Computed values

When a single gallium atom on the (111) face of silver is calculated with r²SCAN+rVV10, the d_min(adatom–Ag) at the saddle point of the lowest-energy hopping path is 2.59 Å, the vertical distance above the clean surface's outermost atom at the saddle of the minimum-barrier hop is 2.07 Å, the Bader partial charge at the lowest-barrier hop's transition state is 0.33 e and the absolute Hirshfeld spin moment of the adatom at the saddle point of the easiest hop is 0.00 Bohr magnetons.